First-principles data

## AlB3N4 (space group Cm)
rev-vdW-DF2 results
unit cell dimension a: 5.821 angstrom
b lattice parameter: 2.603 angstrom
lattice constant c: 9.180 angstrom
density: 2.803 g cm⁻³
mean NN distance: 1.517 angstrom
β (conventional cell): 100.4 °